RPBE run on HfO₈Si₂Zr (I4̄m2), Bi atom occupying a Si lattice site (site 1 of 2), 1 in every 6 substituted finished: net spin magnetic moment per cell = 1 μ_B, largest single-site spin moment (m_max) = 0.290 μ_B
MACE-MPA-0 (machine-learned potential) run on alpha-PbO2-type germanium dioxide, (100) slab, 6.6 Å slab finished: surface formation energy = 1.43 J m-2
SCAN run on Ga₃InP₄ (R3m) finished: calculated largest eigenvalue gap in the neighborhood of the Fermi level = 1.244 eV, calculated electronic gap between occupied and empty levels = 1.244 eV
RPBE run on hcp sodium, (0001) slab, 12.4 Å slab (remark: doubtful: it includes the strain energy of another functional's geometry) finished: surface formation energy = 0.19 J m-2 [measured: Na (Im-3m): mean surface energy = 0.28 J/m²]
GGA-PBE run on β-cobalt, (111) slab, 10.0 Å slab (remark: doubtful) finished: mean nearest-neighbour distance = 2.414 Å, extent of the slab's atomic coordinates along the surface normal = 7.892 Å, minimum distance between any two atoms = 2.407 Å
GGA-PBEsol run on dhcp Pd (P63/mmc), neutral H interstitial, 36-atom cell, from the pure elements finished: ΔEf = -0.28 eV
SevenNet-0 (machine-learned potential) run on Be₄PdZn (F4̄3m), Al atom occupying a Zn lattice site, 1 in every 4 substituted finished: ΔE_sub = -0.13 eV
r²SCAN run on KFeSe2 (C2) finished: largest single-site spin moment (m_max) = 3.335 μ_B [measured: KFeSe2 (C2/c): ordered moment = 3 μB (for Fe, moment perpendicular to chain)]